Computed values

Within B2GP-PLYP-D3(BJ)//ωB97X-D3(BJ), the gas-phase dissociative ionization e⁻ + CoEt(CO)3 → Co(CO)3 + C2H5⁺ + 2 e⁻ (remark: not checked against measurements; the double hybrid and the other functionals disagree; spin-contaminated) is found to have a thermochemical threshold energy at 0 K of 11.58 eV. Within B2GP-PLYP-D3(BJ)//ωB97X-D3(BJ), the gas-phase dissociative ionization e⁻ + GaMe2(NH2) → GaMe2⁺ + NH2 + 2 e⁻ (remark: not checked against measurements) is found to have a thermochemical threshold energy at 0 K of 9.86 eV.